{"formula": "4H-SiC", "sg": "P63mc", "case": "interstitial C next to interstitial H, 4H polytype, charge 0, Cs symmetry, local vibrational mode: the highest of 7, mainly a stretch of C-H", "xc": "r²SCAN", "H→D isotope shift of the defect's harmonic vibrational frequency [cm⁻¹]": -783.2, "harmonic frequency ratio r = ω(H)/ω(D) for deuterium substitution of the defect's hydrogen": 1.367, "harmonic isotopic shift Δν relative to ¹²C on ¹³C labeling of the defect's C atom [cm⁻¹]": -7.5}
{"formula": "Si", "case": "Te–O defect pair (Te_Si–O_i), charge 0, Cs symmetry, local vibrational mode: the 2nd highest of 2, mostly of atoms other than the defect's O", "xc": "r²SCAN", "remark": "a nearby empty level may soften the modes too much", "change in harmonic vibrational frequency upon ¹⁸O labeling of the ¹⁶O atom of the defect [cm⁻¹]": -2.2}
{"formula": "wurtzite GaN", "sg": "P63mc", "case": "Li on Ga's site next to Si on Ga's site, charge -1, Cs symmetry, local vibrational mode: the highest of 5 found about its light atoms, mainly a stretch of N-Si", "xc": "r²SCAN", "remark": "further local modes may be missing", "Δω_harm (²⁸Si→³⁰Si at defect Si) [cm⁻¹]": -6.6, "change in harmonic vibrational frequency upon ¹⁵N labeling of one ¹⁴N located 1.72 Å from the Si of the defect [cm⁻¹]": -20.7}
{"formula": "monoclinic HfO2", "sg": "P21/c", "case": "Ba–Si defect pair (BaHf–SiHf), charge -2, C1 symmetry, local vibrational mode: the 2nd highest of 2, mainly a stretch of O-Si", "xc": "r²SCAN", "remark": "its lab check passed, but had no case like this", "Δω_harm (²⁸Si→³⁰Si at defect Si) [cm⁻¹]": -9.2, "harmonic wavenumber shift Δν for ¹⁸O-for-¹⁶O substitution at one oxygen atom 1.64 Å from the defect's silicon [cm⁻¹]": -26.6}
{"formula": "α-quartz SiO2", "sg": "P3221", "case": "Si-site C (CSi), charge 0, C2 symmetry, local vibrational mode: the 6th highest of 6, in a phonon gap", "xc": "r²SCAN", "remark": "its lab check passed, but had no case like this; may lie within the host's longitudinal optical band", "harmonic isotopic shift Δν relative to ¹²C on ¹³C labeling of the defect's C atom [cm⁻¹]": -6.1}
{"formula": "beta-Si3N4", "case": "vacancy–H defect pair (Vac_N–H_i), charge -2, Cs symmetry, local vibrational mode: the only one, mainly a stretch of Si-H", "xc": "r²SCAN", "H→D isotope shift of the defect's harmonic vibrational frequency [cm⁻¹]": -532.5, "harmonic frequency ratio r = ω(H)/ω(D) for deuterium substitution of the defect's hydrogen": 1.394, "²⁸Si→³⁰Si isotope shift of the harmonic frequency for one Si atom 1.54 Å from the defect's H [cm⁻¹]": -1.5}
{"formula": "β-Ga2O3", "sg": "C2/m", "case": "O-site C (CO), charge +4, at a 4-fold site of Ga and a 3-fold site of O, C1 symmetry, local vibrational mode: the 2nd highest of 3 found about its light atoms", "xc": "r²SCAN", "remark": "its lab check passed, but had no case like this; further local modes may be missing", "harmonic isotopic shift Δν relative to ¹²C on ¹³C labeling of the defect's C atom [cm⁻¹]": -41.0, "harmonic wavenumber shift Δν for ¹⁸O-for-¹⁶O substitution at one oxygen atom 1.30 Å from the defect's carbon [cm⁻¹]": -11.4}
{"formula": "alpha-Al2O3", "sg": "R-3c", "case": "Ge on Al's site next to interstitial H, charge -2, C3 symmetry, local vibrational mode: the highest of 2, mainly a stretch of Ge-H", "xc": "r²SCAN", "remark": "rough, as the stretch pulls hard on its neighbours", "H→D isotope shift of the defect's harmonic vibrational frequency [cm⁻¹]": -704.2, "harmonic frequency ratio r = ω(H)/ω(D) for deuterium substitution of the defect's hydrogen": 1.404}